DFT results

Compound	Space group	System	Functional	Remark	Result	expt.
Co6InSb (cobalt indium antimonide)	P4/mmm, #123	-	PET-OMat-S (machine-learned potential)	-	bulk modulus B0 146 GPa	-
Ca2PbBr6 (calcium lead bromide)	P-31m, #162	-	PET-OMat-S+D3(BJ) (machine-learned potential)	-	enthalpy of formation -1.95 eV/atom	-
Ir-Zn-Al compound Ir2ZnAl	P42/mmc, #131	-	LDA	doubtful: it includes the strain energy of another functional's geometry	energy per atom referenced to the Fm-3m atomic arrangement 2.962 meV per atom	-
GdCoC2	Cc	-	r²SCAN	-	bulk modulus B0 178 GPa	-
HLi2S4Sb	P1, #1	-	r²SCAN	-	average volume per atom 21.3 Å³/atom	-
RbKNaAs (rubidium potassium sodium arsenide)	P63mc, #186	-	LC-ωPBE	-	calculated direct gap Eg,dir 4.708 eV	-
LaInSe2	R3m	-	vdW-DF	-	mh* (harmonic average over directions) 0.349 m₀	-
Hg3MgSe3Te	P3m1, #156	(11-20) biaxial strain, ε∥ = +3%, ε⊥ = 0	r²SCAN	-	mean NN distance 2.719 Å; shortest bond length from Te to its first coordination sphere 2.832 Å; distance from tellurium to the furthest atom in its first coordination sphere 2.912 Å	-
Ti3Ru2Al	P4/mmm	-	GGA-PBEsol	-	stiffness matrix element C33 200.3 GPa; stiffness matrix element C44 101.4 GPa; VRH Poisson's ratio 0.301; polycrystalline P-wave velocity 6.405 km/s; polycrystalline shear wave velocity 3.417 km/s; ΘD (elastic) 464.7 K	-
Fe-Mn-Ni compound FeMnNi3	Imm2, #44	-	PBEsol+DMFT	-	calculated band gap Eg 0.00 eV	-
Fe-Pt-Ga compound FePt2Ga	I4/mmm, #139	uniaxial [001] strain of -2%	GGA-PBEsol	-	lattice constant a 3.929 Å; length of lattice vector c 7.179 Å; density ρ 15.45 g/cm³; mean NN distance 2.661 Å; shortest bond length from Pt to its first coordination sphere 2.661 Å; distance from platinum to the furthest atom in its first coordination sphere 2.778 Å	-
gallium(III) nitride (GaN)	Fmm2, #42	-	LDA	-	calculated direct gap Eg,dir 1.585 eV	GaN (wurtzite, P63mc): band gap 3.4 eV (at Γ)
Al2TiN3 (aluminum titanium nitride)	Cmmm, #65	at the lattice parameters of Sc2TiN3	r²SCAN	-	calculated band gap Eg 0.00 eV	-
ThCr2Si2-type As2BaPd2	I4/mmm, #139	at a pressure of 3 GPa	HSE	-	density of states within about 0.2 eV of the Fermi energy 0.349 states/eV per atom	-
Al2BIn2P5	Cm, #8	biaxial ε∥ = -2.4%, (010) plane	SCAN+rVV10	-	calculated band gap Eg 0.85 eV	-
CV2	P-3m1, #164	uniaxial [0001] strain of +2.4%	HSE	-	density of states within about 0.2 eV of the Fermi energy 0.286 states/eV per atom; Fermi-surface average of vF 2.619 10⁵ m/s; strain energy 8.501 meV per atom; uniaxial normal stress (compression negative) 10.02 GPa	-